Simulation summary

At the r²SCAN ΔSCF on r²SCAN+rVV10 geometries level, a surface Al atom (bonded to 3 N, and to C of the adsorbate; 1.7 Å below the adsorbate-free surface's top heavy atom) beside intact adsorbed AlMe2Cl on AlN(0001) with 0.75 F per top-layer Al atom (coverage 1.00 × 10¹⁴ cm⁻²) (remark: its lab check passed, but had no case like this; the slab has an unscreened polarization field; at best metastable, as a reacted form is lower; a bond of the surface opens) shows a ΔBE_final(Al 2p3/2) vs. substrate peak of 0.07 eV.